vanadium digermanide (P6_222, no. 180), under biaxial strain of +2% in the (0001) plane / optB86b-vdW / calculated band gap 0.0 eV
ordered Zr0.8Ti0.2Mg (P4/mmm, no. 123), under biaxial strain of +2% in the (001) plane / AM05 / calculated band gap 0.0 eV
B2 lanthanum arsenide / HSE12s / calculated band gap 0.0 eV
strontium ruthenium sulfide (Sr2RuS4) (I4/mmm, no. 139), at a pressure of 2 GPa / HSE06 hybrid DFT / calculated band gap 0.0 eV
Ga2AlB2N5 (R3m, no. 160), at a pressure of 9 GPa / r2SCAN meta-GGA / calculated band gap 3.3 eV
Nb3TeI7 (P3m1), +1.6% uniaxial strain along [11-20], other dimensions held / r2SCAN+D3(BJ) / calculated band gap 0.6 eV
AlGa3S4Br4 (Cm) / GW (G₀W₀@r2SCAN) / calculated band gap 4.5 eV
ZnIrBr6 (P-3) / HSE06 hybrid DFT / calculated band gap 0.0 eV
cubic double perovskite Ba2LuBiO6 / sX-LDA / calculated band gap 3.4 eV
Cd2GaBiO6 (R3), on the lattice of Mg2GaBiO6 / HSE06 hybrid DFT / calculated band gap 2.3 eV
Sr2YScAg4Zn4 (C2/m, no. 12), applied [001]–[010] shear of +3.38% / HSE06 hybrid DFT / calculated band gap 0.0 eV
HfTi7O16 (P1), +2% uniaxial strain along [001] / GW (G₀W₀@r2SCAN) / calculated band gap 3.9 eV